PET-MAD corrected by r²SCAN+rVV10, by classical dynamics predicts that monoclinic Sr3TaF11 (space group P2_1/c) (element: F, temperature: 800, vacancies: 0) has an activation energy for F diffusion in the perfect crystal from MD with a DFT-corrected potential of 0.83 eV.

PET-MAD corrected by r²SCAN+U, by classical dynamics gives Rb2SrPbF6 (space group P21/c) (element: F, temperature: 800, vacancies: 0) an activation energy for F diffusion in the perfect crystal from MD with a DFT-corrected potential of 0.93 eV.